Computed values

AuMn [Pm-3m], lattice fixed to that of MnZn by DFT (PBE) -> ⟨dNN⟩ 2.620 Å, average Au-site bond length (8 nearest neighbors) 2.620 Å
PtPdNi2Si4 [Pm], +2% biaxial strain in the (001) plane, other dimensions held by DFT (PBE) -> ⟨dNN⟩ 2.385 Å, minimum distance from Pd to its nearest neighbors 2.383 Å, longest Pd bond length in the first coordination shell 2.871 Å
Ti2HfBa3O9 [P4/mmm], shear strain of +4.5% between the [100] and [001] directions by DFT (PBEsol) -> ⟨dNN⟩ 2.150 Å, minimum distance from Ti to its nearest neighbors 1.951 Å, longest Ti bond length in the first coordination shell 2.032 Å
SnMg2Se6S, two-dimensional (2D) nanosheet by DFT (PBE) -> ⟨dNN⟩ 2.525 Å, thickness t measured between outermost atomic centres 3.791 Å, unit cell dimension a 6.988 Å, average Sn-site bond length (4 nearest neighbors) 2.533 Å